Within r2SCAN, the Ge-C pair (GeGa–CO) in monoclinic Ga2O3 (charge +1, on the O site with 3 Ga at 1.84 to 1.94 Å and the Ga site with 4 O at 1.84 to 1.87 Å, atom: Ga with 5 O at 1.95 to 2.20 Å and 1 C at 2.00 Å, 2.0 Å from the defect) is found to have a Bader charge of Ga (ground state) of 1.84 e and a change in the Bader charge of Ga (from the perfect crystal) of -0.16 e. A vacancy of As next to a vacancy of Ga in zinc-blende GaAs in F-43m (charge -2) was studied in r2SCAN, where its Bader charge of Ga (mean over 2 atoms 2.7 Å from the defect's centre) equals 0.46 e, its Bader charge of As (mean over 3 atoms 2.8 Å from the defect's centre) equals -0.53 e, its Bader charge of Ga (one atom 3.4 Å from the defect's centre) equals 0.60 e, its Bader charge of As (mean over 2 atoms 3.9 Å from the defect's centre) equals -0.65 e, its Bader charge of Ga (mean over 6 atoms 4.1 Å from the defect's centre) equals 0.63 e and its Bader charge of Ga (mean over 3 atoms 4.9 Å from the defect's centre) equals 0.64 e.